DFT results

When cubic TiPtAl2 (space group #225) (+1% [110] uniaxial strain) is calculated with PBE, the DOS near E_F (about ±0.2 eV) is 0.680 states/eV per atom, the average v_F is 2.883 10⁵ m/s, the spin polarisation of the electronic states near the Fermi level is 64.16 %, the maximum local spin moment is 1.324 Bohr magnetons, the strain-induced change in total energy is 0.727 meV/atom and the stress along the uniaxial loading direction (positive for tension) is 1.502 GPa.
When AgGaS2 (space group R3m) is calculated with PBEsol, the mass density is 5.406 g/cm3, the mean nearest-neighbour distance is 2.415 Å, the a is 3.554 Å, the lattice constant c is 20.36 Å and the min. NN distance for Ag is 2.373 Å. In experiments on AgGaS2 (chalcopyrite, I-42d), the density is 4.72 g/cm³ (X-ray).
When Ag2YTe2F (space group Cmmm) (on the lattice of Na2YTe2F) is calculated with PBEsol, the DOS near E_F (about ±0.2 eV) is 0.188 states/eV per atom.
We ran SevenNet-l3i5 (machine-learned potential) on tetragonal LaScIn6 (space group #123) ((001) biaxial strain, ε = +2.4%) and found that its atomic volume is 25.7 A^3/atom.
We ran PBE on CuPt2FeO4 (space group C2/m) (+1.5% biaxial strain in the (010) plane) and found that its distance from Fe to its farthest first-shell neighbor is 1.967 Å and its strain component in the direction normal to (010) is -1.107 %.
We ran PBE0@PBE on an ultrathin sheet of tungsten ditelluride (biaxial strain ε_∥ = -0.8%) and found that its EA is 2.86 eV.
We ran PET-OMAD-S+D3(BJ) (machine-learned potential) on trigonal Cd2AsI (space group #156) and found that its atomic volume is 31.1 A^3/atom.
We ran PW91 on tetragonal ordered Hf0.5Zr0.5Se2 (space group #115) (at p = 3 GPa) and found that its computed band gap is 0.19 eV.